According to r2SCAN+rVV10, Y4CdBr12 (C2/m) has a V/N of 36.2 Å³/atom.
At the r2SCAN+D4 level, HfNbHS4 (P3m1) shows a V/N of 18.5 Å³/atom.
According to DFT-r2SCAN, intermetallic K2MgIn6 (No. 164) has a V/N of 29.4 Å³/atom.
At the r2SCAN+rVV10 level, Hf5NiSb3 (hafnium nickel antimonide) (No. 193) shows a V/N of 19.7 Å³/atom.